Computed values

According to DFT (PBE), LuYLa2O6 (space group Pm) (-1.2% uniaxial strain parallel to [010]) (remark: doubtful) has a hole effective mass (harmonic mean over directions) of 2.371 m0.
At the r2SCAN meta-GGA level, PbCs2BrI5 (space group I4mm) shows a formation energy from the elements of -1.20 eV atom⁻¹.
According to EAM (force field), PdPt2Fe (space group Pmmm) has a B_0 of 255 GPa.
According to DFT (PBE), PbSnAg5O6 (space group P312) (-1.5% uniaxial strain parallel to [11-20]) has a DOS near E_F (about ±0.4 eV) of 0.124 states/eV per atom, a ΔE vs. the undeformed cell of 0.788 meV/atom and a tension-positive uniaxial stress of -1.150 GPa.
According to DFT-LDA, AuBr (space group P42/ncm) (+1% uniaxial strain along [100]) has a ΔE vs. the undeformed cell of -0.144 meV/atom and a tension-positive uniaxial stress of -0.154 GPa.
At the DFT-LDA level, SiH (space group P-3m1) (remark: doubtful) shows a conduction-band effective mass of 0.19 m0.
At the optB88-vdW level, AlLiSe2 (space group R-3m) shows a single-crystal elastic constant C13 of 16.64 GPa, a single-crystal elastic constant C33 of 85.07 GPa, a single-crystal elastic constant C44 of 27.14 GPa, a Poisson's ratio (Voigt–Reuss–Hill average) of 0.205, a polycrystalline P-wave velocity of 4.939 km/s and a polycrystalline transverse sound velocity of 3.009 km/s.
At the DFT (PBE) level, rock-salt CdTe (space group Fm-3m) shows a DOS near E_F (about ±0.2 eV) of 0.435 states/eV per atom and an average v_F of 5.772 10⁵ m/s.
According to DFT (PBE), ordered Mg0.4Zn0.6O (space group Imm2) (-4.5% [100] uniaxial strain, lateral dimensions fixed) has a conduction-band effective mass of 0.25 m0.
At the r2SCAN meta-GGA level, Cr3S4-type Fe3Se4 (ferromagnetic (010) planes stacked antiferromagnetically) shows a DOS near E_F (about ±0.4 eV) of 0.693 states/eV per atom and a maximum local spin moment of 3.059 μB. As measured, Fe3Se4 (monoclinic, pseudo NiAs type, C2/m) has an ordered moment of 2.89 μB (powder, for Fe, 4.2 K, Fe(1) site, 2(c), neutron diffraction).
According to DFT (PBEsol), RuTiO3 (space group R3c) (7.5 GPa) (remark: doubtful: the gap is so narrow that the bands may be inverted) has a conduction-band effective mass of 0.77 m0.
According to SevenNet-l3i5 (machine-learned potential), ordered TiV2Ta0.5Nb0.5Si4 (space group Amm2) (-2.4% uniaxial strain parallel to [100]) (remark: doubtful: it relaxed to a cell whose proportions differ from the given one's by over 8%) has a ΔE vs. the undeformed cell of 6.271 meV/atom and a tension-positive uniaxial stress of -5.708 GPa.
At the DFT (PBEsol) level, Mg3P2 (space group P-3m1) shows a Debye characteristic temperature from elastic data of 446.4 K.
At the DFT-LDA level, WSnSeTe3 (space group P3m1) shows a DOS near E_F (about ±0.2 eV) of 0.373 states/eV per atom.
At the PBE0 level, BAlAsBi (space group P3m1) (constrained to the BAlAsSb lattice) shows a computed minimum vertical band gap of 1.506 eV.
At the DFT (PBEsol) level, CrHfN2 (space group P-3m1) shows a calculated density of 10.39 g/cm^3, a mean nearest-neighbour distance of 2.147 Å, a lattice parameter a of 3.011 Å, a lattice parameter c of 5.262 Å and a mean Cr-site bond distance (CN = 6) of 2.111 Å.
At the r2SCAN meta-GGA level, Ti3Sr2BaO9 (space group P-3m1) (+0.75% biaxial strain parallel to (0001)) (remark: doubtful: the result may have an error that comes from the set-up or the analysis) shows a hole effective mass (harmonic mean over directions) of 1.181 m0.
At the r2SCAN+rVV10 level, HfSeTe (space group P3m1) shows a DOS near E_F (about ±0.2 eV) of 0.144 states/eV per atom.
According to DFT (PBEsol), ordered InGa0.5Al0.5O3 (space group P-6m2) (+1.5% uniaxial strain parallel to [0001]) has a computed band gap of 1.74 eV.
According to WC, BeLiAs (space group P4/nmm) (+2% uniaxial strain parallel to [100]) has a computed minimum vertical band gap of 1.285 eV.
At the HSE06@PBE level, a sheet of WSeS (+1.5% uniaxial strain along a shortest lattice vector) shows a computed minimum vertical band gap of 2.086 eV.
According to DFT (PBE), MoTiS2Se2 (space group P-6m2) has a DOS near E_F (about ±0.2 eV) of 0.385 states/eV per atom.
According to rev-vdW-DF2, GaBNSb (space group R3m) has a calculated density of 5.836 g/cm^3, a mean nearest-neighbour distance of 1.859 Å, a lattice parameter a of 3.494 Å, a lattice parameter c of 17.46 Å and a mean distance between the B site and its first-shell neighbors of 1.540 Å.
According to DFT (PBEsol), Li3Ag5O4 (space group C2/m) (on the lattice of In3Ag5O4) has a mean nearest-neighbour distance of 2.061 Å and a mean distance between the Li site and its first-shell neighbors of 2.387 Å.
At the DFT (PBE) level, ordered Mg0.5Cd0.5HfO3 (space group R3) shows a formation energy from the elements of -2.83 eV atom⁻¹.
According to DFT-LDA, ordered In0.5Ga1.5O3 (space group R3) has a lattice parameter a of 5.090 Å, a lattice parameter c of 13.56 Å, a calculated density of 6.877 g/cm^3, a mean nearest-neighbour distance of 1.940 Å, a shortest O–neighbor distance in the first coordination shell of 1.914 Å and a longest center-to-vertex distance in the O coordination polyhedron of 2.248 Å.
According to r2SCAN meta-GGA, Ru2B3 (space group P63/mmc) (biaxially strained by +2% in the (10-10) plane, cell otherwise fixed) has a DOS near E_F (about ±0.2 eV) of 0.212 states/eV per atom, a ΔE vs. the undeformed cell of 18.30 meV/atom and an average of the two in-plane principal stresses (tension taken as positive) of 15.01 GPa.
At the DFT-LDA level, TaSi4C5 (space group P3m1) shows a DOS near E_F (about ±0.2 eV) of 0.232 states/eV per atom.
At the PET-OMat-S (machine-learned potential) level, NiCo5Ru (space group Cm) (+2.4% uniaxial strain parallel to [010]) shows a volume of 11.4 Å³/atom.
According to DFT (PBEsol), CsGeCl3 (space group R3m) has a hole effective mass (harmonic mean over directions) of 0.145 m0.
At the DFT (PBE) level, ordered Ga0.4Al0.6 (space group C2/m) (-1.2% biaxial strain parallel to (001)) shows a longest center-to-vertex distance in the Ga coordination polyhedron of 3.001 Å and a relative change in the (001) interplanar spacing of 1.618 %.
According to DFT (PBEsol), anatase-type SnO2 (space group I41/amd) has a frequency of the lowest Γ-point optical mode (negative values denote imaginary frequencies) of 144.4 1/cm, a direction-averaged optical dielectric constant of 4.183 and a n_avg (long-wavelength limit, mean over directions) of 2.045. When SnO2 (P42/mnm) is measured, the refractive index is 1.997 (at 589 nm). When SnO2 (rutile, P42/mnm) is measured, the electronic permittivity is 4 (directional average).